Simulation summary

Task: estimate the DFT-PBEsol result for a neutral C vacancy (site 4 of 6) in Hf7TaC6N2 (Cm) (48-atom cell, from the pure elements).
Answer: formation energy E_f 0.69 eV

Task: estimate the optB88-vdW result for a neutral Ir vacancy in CaIr2In7 (I4/mmm) (30-atom cell, from the pure elements) (remark: doubtful: it includes the strain energy of another functional's geometry).
Answer: formation energy E_f 0.30 eV

Task: estimate the DFT-HSE06 result for neutral V_{Bi} in Sc4BiAs2 (No. 11) (28-atom cell, from the pure elements) (remark: doubtful: it includes the strain energy of another functional's geometry).
Answer: formation energy E_f 3.37 eV

Q: What does OFR2 give for a neutral Cd-on-Hg antisite (next to 3 S and 1 Te) in CdHgSTe (R3m) (32-atom cell, from the pure elements) (remark: doubtful: it includes the strain energy of another functional's geometry)?
A: The formation energy E_f is -0.87 eV.

Q: What does PET-OMat-S (machine-learned potential) give for a neutral Cu vacancy (next to 10 Cu and 2 Pt) in PtCu8 (I4/mmm) (27-atom cell, Cu-rich)?
A: The formation energy E_f is 1.15 eV.

Q: What does r2SCAN+D3(BJ) give for neutral Al_{P} (site 1 of 5) in In4Al2NP5 (No. 6) (24-atom cell, from the pure elements) (remark: doubtful)?
A: The formation energy E_f is 3.82 eV.

Task: estimate the DFT-HSE06 result for neutral Au_{i} in Sr2Au2Sb (No. 12) (30-atom cell, from the pure elements) (remark: doubtful: it includes the strain energy of another functional's geometry).
Answer: formation energy E_f 0.60 eV

Q: What does r2SCAN+SOC give for neutral V_{Rh} in Ca2RhAl3 (No. 166) (24-atom cell, from the pure elements)?
A: The formation energy E_f is 2.48 eV.

Task: estimate the DFT-HSE06 result for a neutral La-on-Ga antisite (site 1 of 3) in La2Cu3Ga4Al (P-4m2) (30-atom cell, from the pure elements) (remark: doubtful: it includes the strain energy of another functional's geometry).
Answer: formation energy E_f 2.05 eV

Q: What does SevenNet-0 (machine-learned potential) give for neutral V_{Nb} (site 3 of 5) in TaNb14Mo (No. 123) (32-atom cell, from the pure elements)?
A: The formation energy E_f is 2.81 eV.

Task: estimate the DFT-PBEsol result for neutral H_{i} in Sn3PS4F3 (No. 146) (33-atom cell, from the pure elements).
Answer: formation energy E_f 0.71 eV

Q: What does DFT-HSE06 give for neutral Sn_{Bi} in Au2Ag2SnBi (No. 107) (30-atom cell, from the pure elements) (remark: doubtful: it includes the strain energy of another functional's geometry)?
A: The formation energy E_f is -0.18 eV.

Q: What does DFT (LDA) give for a neutral Al vacancy in GaAlS3 (R32) (70-atom cell, from the pure elements) (remark: doubtful: it includes the strain energy of another functional's geometry)?
A: The formation energy E_f is 6.21 eV.

Q: What does DFT-HSE06 give for neutral V_{Ga} (next to 2 As and 2 Sb) in Ga2Al6As5Sb3 (No. 8) (32-atom cell, from the pure elements) (remark: doubtful: it includes the strain energy of another functional's geometry)?
A: The formation energy E_f is 3.41 eV.

Q: What does MACE-MPA-0 (machine-learned potential) give for neutral V_{Pd} in MgPdCuO4 (No. 74) (28-atom cell, from the pure elements)?
A: The formation energy E_f is 3.26 eV.

Task: estimate the SCAN+rVV10 result for neutral Ag_{Sb} in AgSbO3 (silver antimonate) (No. 12) (30-atom cell, from the pure elements) (remark: doubtful: it includes the strain energy of another functional's geometry).
Answer: formation energy E_f 6.25 eV

Task: estimate the DFT-PBEsol result for neutral Al_{Zr} (site 2 of 2) in Zr4AlC2Sb (No. 187) (32-atom cell, from the pure elements).
Answer: formation energy E_f 2.32 eV

Task: estimate the N12 result for neutral V_{Sc} in Sc4TiAs5 (No. 87) (40-atom cell, from the pure elements) (remark: doubtful: it includes the strain energy of another functional's geometry).
Answer: formation energy E_f 4.16 eV

Task: estimate the r2SCAN+rVV10 result for neutral V_{Ge} in Fe2Co3Ge (No. 164) (36-atom cell, from the pure elements) (remark: doubtful: it includes the strain energy of another functional's geometry).
Answer: formation energy E_f 2.84 eV

Q: What does vdW-DF2 give for neutral Mg_{La} in MgLa3O (No. 221) (40-atom cell, from the pure elements) (remark: doubtful: it includes the strain energy of another functional's geometry)?
A: The formation energy E_f is 0.50 eV.

Task: estimate the DFT (LDA) result for neutral O_{i} in CaMgIn (No. 139) (30-atom cell, from the pure elements) (remark: doubtful: it includes the strain energy of another functional's geometry).
Answer: formation energy E_f -4.50 eV

Task: estimate the DFT-r2SCAN result for neutral Al_{Ru} in MoRu4Al3 (No. 123) (32-atom cell, from the pure elements).
Answer: formation energy E_f 0.89 eV

Q: What does AM05 give for neutral V_{Sn} (site 2 of 3) in Sn5Ge11 (No. 115) (32-atom cell, Sn-rich) (remark: doubtful: it includes the strain energy of another functional's geometry)?
A: The formation energy E_f is 2.32 eV.

Q: What does PET-MAD-S 1.6 (machine-learned potential) give for neutral V_{Pt} (next to 3 Se and 3 Te) in Pt3TeS2Se3 (No. 156) (36-atom cell, from the pure elements) (remark: doubtful: it includes the strain energy of another functional's geometry)?
A: The formation energy E_f is 2.75 eV.